| crystal | case | method | remark | adsorption energy of the intact molecule, negative when bound [eV] |
|---|---|---|---|---|
| bare W(110) surface | bis(ethylbenzene)molybdenum adsorbed on a full inhibitor layer of butanethiol (bound by BuSH → C4H9* + S* + ½ H2; 2.7 per nm²), 1.48 nm² periodic slab model | r2SCAN+rVV10 | not checked against measurements; a structure isn't fully relaxed | -0.96 |
| amorphous TiO₂ with 4.1 OH per 100 Å² of surface | bis(ethylcyclopentadienyl)ruthenium adsorbed on a full inhibitor layer of 3-hexyne (bound by hexyne + H* → C6H11*; 2.7 per nm²), less one molecule per cell,, 1.46 nm² periodic slab model | optB88-vdW//r2SCAN+rVV10 | not checked against measurements; one patch of a glass that a learned potential made | -1.38 |
| methylated amorphous SiO₂ with 2.8 Si-CH₃/nm² and 1.4 OH/nm² (model of SiOCH) | tricarbonyl(2,3-dimethylbutadiene)ruthenium adsorbed, 1.45 nm² periodic slab model | HSE06-D3(BJ)//r2SCAN+rVV10 | not checked against measurements; one patch of a glass that a learned potential made; the slab may have a lower form | -0.77 |
| amorphous Al2O3 with 7.2 OH per nm² | dicarbonyl(methylcyclopentadienyl)(nitrosyl)molybdenum adsorbed on a full inhibitor layer of acetic acid (bound by AcOH + OH* → C2H3O2* + H2O; 5.4 per nm²), less one molecule per cell,, 1.11 nm² cell | HSE06-D3(BJ)//r2SCAN+rVV10 | not checked against measurements; one patch of a glass that a learned potential made; the reference layer relaxed to a lower form; the slab has a lower form | -0.97 |
| bare Mo(110) | HfCl4 adsorbed on a full inhibitor layer of trimethoxy(propyl)silane (bound by Si(nPr)(OMe)3 → SiC5H13O2* + CH2O* + ½ H2; 2.0 per nm²), less one molecule per cell,, 1.54 nm² cell | rev-vdW-DF2//r2SCAN+rVV10 | not checked against measurements; it binds more strongly between the inhibitors | -2.39 |
| TiN(111), with a full layer of O in the places of the next N, and H on one O in three | tricarbonyl(trimethylenemethane)ruthenium adsorbed, 0.93 nm² cell | optB88-vdW//r2SCAN+rVV10 | not checked against measurements | -0.81 |
| Si(110), with one H on each top Si atom | PH3 adsorbed, 1.25 nm² cell | r2SCAN+rVV10 | not checked against measurements | -0.14 |
| bare Ir(111) surface | H2 adsorbed, 1.02 nm² periodic slab model | RPBE//r2SCAN+rVV10 | not checked against measurements | 0.05 |
| hydroxylated monoclinic ZrO2(-111), with 4.5 bridging OH per nm² | bis(ethylcyclopentadienyl)ruthenium adsorbed on a full inhibitor layer of ethanol (bound by EtOH + OH* → C2H5O* + H2O; 4.5 per nm²), 1.33 nm² cell | ωB97M-V//r2SCAN+rVV10 | not checked against measurements | -0.87 |
| amorphous Ta₂O₅ with 4.7 OH per 100 Å² of surface | ethanol adsorbed, 1.27 nm² periodic slab model | rev-vdW-DF2//r2SCAN+rVV10 | not checked against measurements; one patch of a glass that a learned potential made; the slab has a lower form | -1.05 |
| β-Si₃N₄(0001) surface terminated with 6.0 Si-H and 6.0 NH groups per nm² | (dimethylamino)trimethylsilane adsorbed, 1.50 nm² periodic slab model | r2SCAN+rVV10 | not checked against measurements | -0.56 |
| bare Ru(0001) surface | H2 adsorbed on a full inhibitor layer of acetic acid (bound by AcOH → C2H3O2* + ½ H2; 7.6 per nm²), 1.57 nm² periodic slab model | optB88-vdW//r2SCAN+rVV10 | r2SCAN+rVV10 missed its lab check on layers' densities and losses; includes a rearrangement of the surface | 0.08 |
| pristine TiC(100) | HfCl4 adsorbed on a full inhibitor layer of butanethiol (bound by BuSH → C4H9S* + H*; 2.5 per nm²), less one molecule per cell,, 1.21 nm² periodic slab model | r2SCAN+rVV10 | not checked against measurements | -2.95 |
| bare Cu(111) surface | tetrakis(dimethylamido)hafnium adsorbed on a full inhibitor layer of iodoethane (bound by EtI → C2H5* + I*; 2.7 per nm²), less one molecule per cell,, 1.48 nm² periodic slab model | optB88-vdW//r2SCAN+rVV10 | not checked against measurements | -1.22 |
| amorphous HfO₂ with 6.7 OH per 100 Å² of surface | MoO2Cl2 adsorbed on a full inhibitor layer of trimethoxy(propyl)silane (bound by Si(nPr)(OMe)3 + H* → SiC5H13O2* + CH4O; 2.5 per nm²), 1.19 nm² periodic slab model | optB88-vdW//r2SCAN+rVV10 | not checked against measurements; one patch of a glass that a learned potential made | -0.52 |
| pristine NiAl(110) | MoCl5 adsorbed on a full inhibitor layer of aniline (bound by aniline → C6H6N* + ½ H2; 4.3 per nm²), 0.92 nm² periodic slab model | optB88-vdW//r2SCAN+rVV10 | not checked against measurements; the adsorbed precursor is ionized, so this holds only at about one per cell | -0.91 |
| NH₂/OH/NH-terminated amorphous Si₂N₂O (1.7, 3.4 and 3.4 groups/nm², respectively) | B2H6 adsorbed, 1.18 nm² periodic slab model | r2SCAN+rVV10 | not checked against measurements; one patch of a glass that a learned potential made; the slab has a lower form | -0.38 |
| bare Co(0001) surface | tetrakis(dimethylamido)hafnium adsorbed on a full inhibitor layer of aniline (bound by aniline → C6H6N* + ½ H2; 2.0 per nm²), 1.47 nm² periodic slab model | optB88-vdW//r2SCAN+rVV10 | not checked against measurements; the inhibitors move aside, over an unknown barrier | -1.29 |